DFT results

a-InZnO (In:Zn = 5:1), O atom (neighbours Zn at 2.02 Å (which has 4 O), In at 2.09 Å (6 O), In at 2.21 Å (6 O), In at 2.29 Å (6 O)), non-defective cell, melt-quench realization 6, spectrum broadened by 1 eV, photon energies calibrated using the experimental ZnO peak / r2SCAN with a full core hole (remark: such values missed their lab check; a learned potential made the glass) / onset of the O K-edge absorption (where the cross-section reaches 0.25 Mb) 531.79 eV / centroid of the O K-edge absorption (over 528 to 548 eV) 538.17 eV / peak energy of the O K-edge absorption (1st of 2 peaks) 533.9 eV / peak energy of the O K-edge absorption (2nd of 2 peaks) 538.0 eV